* Cd4TeSe2S [I-42m, no. 121]: r²SCAN+rVV10 and r²SCAN frequency of the strongest Raman-active phonon 127 1/cm, area fraction of the most intense Raman line in per cent 41, Raman efficiency of the strongest peak 320 ×10⁻⁹ per cm per sr, sum of the scattering efficiencies of all Raman lines 790 ×10⁻⁹ per cm per sr, mean ε∞ 6.57
* HfNbP3O12 [R3c, no. 161]: r²SCAN frequency of the strongest Raman-active phonon 1093 1/cm, area fraction of the most intense Raman line in per cent 8, Raman efficiency of the strongest peak 43 ×10⁻⁹ per cm per sr, sum of the scattering efficiencies of all Raman lines 510 ×10⁻⁹ per cm per sr, mean ε∞ 3.09
* fluorite-type PtGa2 [Fm-3m]: r²SCAN frequency of the strongest Raman-active phonon 166 1/cm
* majindeite (Mo3Mg2O8): r²SCAN+U and r²SCAN frequency of the strongest Raman-active phonon 472 1/cm, area fraction of the most intense Raman line in per cent 20, Raman efficiency of the strongest peak 520 ×10⁻⁹ per cm per sr, sum of the scattering efficiencies of all Raman lines 2700 ×10⁻⁹ per cm per sr, mean ε∞ 5.53
* TbKGeS4 [P21, no. 4]: r²SCAN+rVV10 and r²SCAN frequency of the strongest Raman-active phonon 384 1/cm, area fraction of the most intense Raman line in per cent 21, Raman efficiency of the strongest peak 430 ×10⁻⁹ per cm per sr, sum of the scattering efficiencies of all Raman lines 2100 ×10⁻⁹ per cm per sr, mean ε∞ 4.57
* calcite-type magnesium carbonate: r²SCAN frequency of the strongest Raman-active phonon 1104 1/cm, area fraction of the most intense Raman line in per cent 62, Raman efficiency of the strongest peak 41 ×10⁻⁹ per cm per sr, sum of the scattering efficiencies of all Raman lines 66 ×10⁻⁹ per cm per sr, mean ε∞ 2.66
* Ca3C3Se [P-6m2, no. 187]: r²SCAN frequency of the strongest Raman-active phonon 175 1/cm, area fraction of the most intense Raman line in per cent 47, Raman efficiency of the strongest peak 720 ×10⁻⁹ per cm per sr, sum of the scattering efficiencies of all Raman lines 1500 ×10⁻⁹ per cm per sr, mean ε∞ 5.21
* RbScSe2O6 [P63mc, no. 186]: r²SCAN frequency of the strongest Raman-active phonon 714 1/cm, area fraction of the most intense Raman line in per cent 18, Raman efficiency of the strongest peak 110 ×10⁻⁹ per cm per sr, sum of the scattering efficiencies of all Raman lines 650 ×10⁻⁹ per cm per sr, mean ε∞ 3.12
* LaMg2VN4 [Pmn21]: r²SCAN frequency of the strongest Raman-active phonon 820 1/cm, area fraction of the most intense Raman line in per cent 18, Raman efficiency of the strongest peak 330 ×10⁻⁹ per cm per sr, sum of the scattering efficiencies of all Raman lines 1800 ×10⁻⁹ per cm per sr, mean ε∞ 5.92
* CdCu2SiSe4 [I-42m, no. 121]: r²SCAN frequency of the strongest Raman-active phonon 213 1/cm, area fraction of the most intense Raman line in per cent 50, Raman efficiency of the strongest peak 9200 ×10⁻⁹ per cm per sr, sum of the scattering efficiencies of all Raman lines 18000 ×10⁻⁹ per cm per sr, mean ε∞ 8.51
* BaAl2O4 [Ama2]: r²SCAN frequency of the strongest Raman-active phonon 412 1/cm, area fraction of the most intense Raman line in per cent 21, Raman efficiency of the strongest peak 18 ×10⁻⁹ per cm per sr, sum of the scattering efficiencies of all Raman lines 84 ×10⁻⁹ per cm per sr, mean ε∞ 2.87
* TeO3 [P6322]: r²SCAN frequency of the strongest Raman-active phonon 437 1/cm, area fraction of the most intense Raman line in per cent 90, Raman efficiency of the strongest peak 1900 ×10⁻⁹ per cm per sr, sum of the scattering efficiencies of all Raman lines 2100 ×10⁻⁹ per cm per sr, mean ε∞ 4.95